Computed values

| Formula | System | Method | Remark | ETS − E(gas-phase reactant) [eV] |
|---|---|---|---|---|
| CH₃CH₂I(ads) → CH₃CHI(ads) + H(ads) on Me-amd-precovered (2.5 nm⁻²) Rh(111) | 1.57 nm² cell, Me-amd: N,N'-dimethylacetamidinate | RPBE//rev-vdW-DF2 | the barrier may be too high, as the path starts above the reactants' lowest state; any barrier to entering the layer is left out | 2.31 |